According to r2SCAN meta-GGA, Bi₂Cu(SeO₃)₄ (P2₁/c, #14) (remark: the magnetic order is undecided) has a net magnetization of 0.1 μB/atom.
At the r2SCAN+rVV10 level, LiSb4Se7 (P-3m1) shows a net magnetization of 0.0 μB/atom.
According to r2SCAN meta-GGA, γ-molybdenum monocarbide has a net magnetization of 0.0 μB/atom.
According to r2SCAN meta-GGA, Cs₂CdSnTe₄ (I-42m, #121) has a net magnetization of 0.0 μB/atom.
According to r2SCAN meta-GGA, Ag₂SnSeS₂ (Cc, #9) has a net magnetization of 0.0 μB/atom.
At the r2SCAN meta-GGA level, RbNa2AsO4 (I-42m) shows a net magnetization of 0.0 μB/atom.
According to r2SCAN meta-GGA, ScAu₄In (I-4, #82) has a net magnetization of 0.0 μB/atom.
According to r2SCANh, thortveitite-type cadmium pyroarsenate has a net magnetization of 0.0 μB/atom.
According to r2SCAN meta-GGA, GdTa₃O₉ (P2₁/m, #11) (remark: the magnetic order is undecided) has a net magnetization of 0.0 μB/atom.
At the r2SCAN+rVV10 level, Cu5As (Cmmm) shows a net magnetization of 0.0 μB/atom.
According to r2SCAN meta-GGA, Hf₅Sn₃ (P6₃/mcm, #193) has a net magnetization of 0.0 μB/atom.
According to r2SCAN meta-GGA, Cs₂Mg₅Ga₃ (I4/mmm, #139) has a net magnetization of 0.0 μB/atom.
At the r2SCANh level, zinc blende Ge₀.₅Si₀.₅ shows a net magnetization of 0.0 μB/atom.
According to r2SCAN+rVV10, Ba₂TeI₂ (P-3m1, #164) has a net magnetization of 0.0 μB/atom.
According to r2SCAN+rVV10, Ca4CoNi2C5 (C2/m) has a net magnetization of 0.0 μB/atom.
According to DFT (PBEsol), La₅B₂O₂N₄ (C2/m, #12) has a net magnetization of 0.0 μB/atom.
At the r2SCAN meta-GGA level, SmCo₂Ge₂ (I4/mmm, #139) (remark: 4f moments left out) shows a net magnetization of 0.0 μB/atom.
According to r2SCAN meta-GGA, RuZn (P-6m2, #187) has a net magnetization of 0.5 μB/atom.
At the r2SCAN+rVV10 level, Pd25Ge9 (P-3) shows a net magnetization of 0.0 μB/atom.
According to HSE06 hybrid DFT, silver(III) oxide (Fdd2, #43) has a net magnetization of 0.0 μB/atom.
At the r2SCAN meta-GGA level, TmTaC₂ (R-3m, #166) (remark: 4f moments left out) shows a net magnetization of 0.0 μB/atom.
At the r2SCAN meta-GGA level, V₃MoO₆ (R32, #155) (remark: the magnetic order is undecided) shows a net magnetization of 0.4 μB/atom.
According to r2SCAN+rVV10, HfTeS (P3m1, #156) has a net magnetization of 0.0 μB/atom.
At the r2SCAN meta-GGA level, BaPtTeO₆ (P312, #149) shows a net magnetization of 0.0 μB/atom.